DFT results

InGa3As4 in P3m1, neutral V_In center, pure-element reservoirs, 32-atom supercell / r²SCAN+D3(BJ) (remark: doubtful) / formation enthalpy: 2.96 eV
ZrOsAs in P-62m / r2SCAN / formation energy: -0.73 eV atom⁻¹